Calculated properties

Task: estimate the ωB97M-V/SMD//B3LYP-D4 result for the first transition state in the aqueous cleavage of the W-O bond of WO2(OH)-OWO2OH (a cluster model of WO3) by F⁻ (3 further explicit waters, etchant at 1 mol/L, a path on which the metal first binds the new group; at this point: W-F forms).
Answer: WBI(W–O_leaving) 0.96, q<sub>IAO</sub>(central W) 2.11 e, IAO atomic charge on the departing O atom -0.82 e and Wiberg bond index of the forming W–F bond 0.05